DFT results

* fcc Pd: PET-MAD-S 1.6 (machine-learned potential) shear modulus (Hill average) 39.28 GPa, Young's modulus (Hill average) 109.6 GPa, elastic constant C11 199.1 GPa, elastic constant C12 161.7 GPa, elastic constant C44 64.26 GPa [measured: shear modulus = 48.3 GPa, Young's modulus = 124 GPa (in tension), C11 = 222.13 GPa (single crystal, 293 K, ultrasonic), C12 = 176.1 GPa (fcc, 0 K), C44 = 71.7 GPa (single crystal, 300 K, adiabatic)]